Q: What does HSE06 hybrid DFT give for Sn-site In (InSn) (site 1 of 3) in Sn5 Te6 (C2/m, #12) (1 out of 15)?
A: The density of states within about 0.4 eV of the Fermi level is 0.412 states/eV per atom.

Q: What does r2SCAN+D3(BJ) give for a neutral Pt vacancy in IrPt2S6 (C2/m) (27-atom cell)?
A: The density of states within about 0.4 eV of the Fermi level is 0.383 states/eV per atom.

Q: What does GGA-PBEsol give for N-site P (PN) in Mn1 N3 Sr3 (P63/m, #176) (1 out of 12)?
A: The density of states within about 0.4 eV of the Fermi level is 0.479 states/eV per atom, the spin polarisation near the Fermi level is 46.24 %, the net spin moment of the cell is 4.6 μB and the largest spin moment on one atom is 0.975 μB.

Task: estimate the r2SCAN+rVV10 result for Pt-site Fe (FePt) in Ca1 In5 Pt1 (P4/mmm, #123) (1 out of 4).
Answer: density of states within about 0.4 eV of the Fermi level 0.347 states/eV per atom, spin polarisation near the Fermi level -7.12 %, net spin moment of the cell 2.223 μB and largest spin moment on one atom 2.557 μB

Q: What does r2SCAN meta-GGA give for Au substituting for Cu (site 1 of 4) in Cu10Sn3 (P63/m) (1 in 20)?
A: The density of states within about 0.4 eV of the Fermi level is 0.217 states/eV per atom.

Q: What does r2SCAN meta-GGA give for Co-site In (InCo) in Heusler MnCo2Si (Fm-3m, #225) (12.5% In-doped)?
A: The density of states within about 0.4 eV of the Fermi level is 0.307 states/eV per atom, the spin polarisation near the Fermi level is 34.04 %, the net spin moment of the cell is 21.53 μB and the largest spin moment on one atom is 3.391 μB.

Task: estimate the GGA-PBEsol result for a neutral Pt vacancy (site 2 of 4) in Y2TaPt9 (P4/mmm) (24-atom cell).
Answer: density of states within about 0.4 eV of the Fermi level 0.373 states/eV per atom

Task: estimate the GGA-PBEsol result for a neutral H interstitial in Ca2MnPd9 (P4/mmm) (24-atom cell).
Answer: density of states within about 0.4 eV of the Fermi level 0.751 states/eV per atom, spin polarisation near the Fermi level -0.06 %, net spin moment of the cell 8.572 μB and largest spin moment on one atom 3.842 μB

Task: estimate the HSE06 hybrid DFT result for a neutral Au-on-In antisite in Ca3Au4Zn2In2 (P-3m1) (33-atom cell).
Answer: density of states within about 0.4 eV of the Fermi level 0.403 states/eV per atom

Q: What does r2SCAN meta-GGA give for Hf3 P18 W2 Zr13 (P1, #1) (intermediate pair configuration)?
A: The density of states within about 0.4 eV of the Fermi level is 0.450 states/eV per atom.

Q: What does r2SCAN meta-GGA give for Ir-site Au (AuIr) (next to 9 Ir and 3 Ni) in Co5 Ir3 Ni2 (P3m1, #156) (11.1% Au-doped)?
A: The density of states within about 0.4 eV of the Fermi level is 0.944 states/eV per atom, the spin polarisation near the Fermi level is -41.52 %, the net spin moment of the cell is 35.56 μB and the largest spin moment on one atom is 2.076 μB.

Task: estimate the HSE06 hybrid DFT result for In-site Ca (CaIn) (11-fold site) in In3 Pd2 (P-3m1, #164) (1 out of 18).
Answer: density of states within about 0.4 eV of the Fermi level 0.258 states/eV per atom